Calculated properties

Compound, Symmetry, Case, Theory, Result
hexagonal SiC, P6_3mc, "B_C at the C core of the Frank partial bounding an intrinsic stacking fault, 4H polytype, b = 1/4[0001], ξ along ⟨11-20⟩, faulted (0001) plane, lowest-energy core among those searched, 12.3 Å line length per defect", r2SCAN meta-GGA, "distance from B to its nearest atom (at the core, charge 0) 1.65 Å; Löwdin charge of B (at the core, charge 0) -0.30 e; Hirshfeld moment of B (at the core, charge 0) 0.19 μB; distance of its best site from the core's centre (charge 0) 0.4 Å; excess Voronoi volume of its best site in the clean core (charge 0) -14.0 %"
cubic Ir, Fm-3m, "B interstitial at the 1/2⟨110⟩ edge dislocation, b = 1/2⟨110⟩, line direction ⟨112⟩, slip plane (111), defect spacing of 9.4 Å along the line", DFT (PBEsol), distance from B to its nearest atom (in the bulk) 2.05 Å; Löwdin charge of B (in the bulk) -0.85 e
cubic Si, Fd-3m, "30° Shockley partial dislocation with an B interstitial, Burgers vector 1/6⟨112⟩, line along ⟨110⟩, glide plane (111), core structure: glide set, with its core atoms paired along the line, one defect per 15.4 Å of line", r2SCAN meta-GGA, "distance from B to its nearest atom (in the bulk, charge +1) 2.02 Å; Löwdin charge of B (in the bulk, charge +1) -0.68 e"
cubic Ge, Fd-3m, "B substituting for Ge at the 90° Shockley partial, Burgers vector 1/6⟨112⟩, line along ⟨110⟩, glide plane (111), core structure: glide set, with the double-period reconstruction, one defect per 16.1 Å of line", r2SCAN meta-GGA, "distance from B to its nearest atom (in the bulk, charge -1) 2.15 Å; Löwdin charge of B (in the bulk, charge -1) -0.58 e"
cubic C, Fd-3m, "substitutional B on the C site at the interstitial-type Frank partial dislocation, Burgers vector 1/3⟨111⟩, line along ⟨110⟩, fault plane (111), core structure: 5/7 ring, with every atom fourfold, one defect per 10.1 Å of line", r2SCAN meta-GGA, "distance from B to its nearest atom (in the bulk, charge -1) 1.58 Å; Löwdin charge of B (in the bulk, charge -1) -0.03 e"
hexagonal Ru, P6_3/mmc, "interstitial B atom at a basal edge dislocation with b = 1/3⟨11-20⟩, dislocation with 1/3⟨11-20⟩ Burgers vector on the (0001) slip plane, line parallel to ⟨1-100⟩, supercell length 9.3 Å per defect along the line", DFT (PBEsol), distance from B to its nearest atom (in the bulk) 2.01 Å; Löwdin charge of B (in the bulk) -0.70 e
hexagonal Hf, P6_3/mmc, B interstitial at the (0001) I2 stacking fault, r2SCAN meta-GGA, distance from B to its nearest atom (on the lowest site in the fault) 2.335 Å; distance from B to its nearest atom (far from the fault) 2.3 Å; relaxation volume (far from the fault) 10.5 Å³